tetragonal Pb5S2Se3 (I4/mmm) was studied in HSE06, where its enthalpy of formation equals -0.59 eV per atom.
TiSi2C3 (P3m1) (+1% biaxial strain in the (10-10) plane, other dimensions held) was studied in PBEsol, where its E_strain equals 3.325 meV per atom and its average of the two in-plane principal stresses (tension taken as positive) equals 4.769 GPa.
Within r2SCAN+D3(BJ), K2SiF2Cl4 (C2/m) is found to have a me* of 0.63 m_e.
Within PBEsol, LaScGa2 (P4/mmm) is found to have a V/N of 21.6 Å³/atom.
Within PBEsol, monoclinic Cd4S3Te (Cm) is found to have an enthalpy of formation of -0.54 eV per atom.
tetragonal AuInAg2 (P4mm) was studied in LDA, where its average DOS within approximately ±0.2 eV of the Fermi level equals 0.342 states/eV per atom.
Within HSE06, Cd2ZnHgTe4 (Pm) is found to have an average nearest-neighbor distance around Hg (CN = 4) of 2.824 angstrom and an average nearest-neighbor distance around Zn (CN = 4) of 2.698 angstrom.
rhombohedral Li3AuCl4 (R3m) was studied in PBEsol (remark: without LO-TO splitting), where its highest-frequency Γ mode without LO–TO splitting equals 414 1/cm.
Within r2SCAN+D3(BJ)-ATM, hexagonal MgTi5 (P-6m2) (external pressure of 5 GPa) is found to have an average DOS within approximately ±0.2 eV of the Fermi level of 0.831 states/eV per atom.
trigonal Ba3PbZr2O9 (P-3m1) was studied in MACE-MPA-0 (machine-learned potential), where its enthalpy of formation equals -2.87 eV per atom.
Within r2SCAN, orthorhombic YScGe2 (Amm2) is found to have an enthalpy of formation of -0.92 eV per atom.
GaB4As3PSb (P1) (-0.8% uniaxial strain along [100]) was studied in PBEsol+D3, where its theoretical energy gap equals 0.97 eV.
orthorhombic Zr2NbIr2 (Immm) was studied in optPBE-vdW, where its enthalpy of formation equals -0.64 eV per atom.
monoclinic In4AsP3 (Cm) (in the unit cell of In4SbP3) was studied in LDA, where its theoretical energy gap equals 0.00 eV.
monoclinic NaAlSe2O8 (C2/m) was studied in HSE06, where its theoretical smallest direct gap equals 5.575 eV.
Within SevenNet-l3i5 (machine-learned potential), monoclinic Nb2W2CN3 (Pm) (remark: without LO-TO splitting) is found to have a highest-frequency Γ mode without LO–TO splitting of 682 1/cm.